Crystal & System & Theory & Remark & Binding energy E$_b$ of the oxygen 1s level with respect to the vacuum level of the surface without adsorbates (calibrated to one measured line) [eV] & Oxygen 1s core-electron binding energy shift (ΔCEBE) from the same level in the substrate [eV] \\
\hline
OH-terminated α-cristobalite SiO$_2$(101) bearing 4.9 single Si–OH groups per square nanometer & O atom (in C2H7OSi; bonded to H and Si; accepting an H bond from O, donating an H bond to O) of the adsorbed product of the step O-SiMe2(NMe2)* + H2O → O-SiMe2(OH)* + HNMe2 (earlier: SiMe2(NMe2)2 binds at O-H and loses NMe2 as HNMe2), at a coverage of 0.61/nm² & PBEsol ΔSCF on r²SCAN+rVV10 geometries & its lab check passed, but had no case like this; the product may have lower forms & 538.04 & 0.10 \\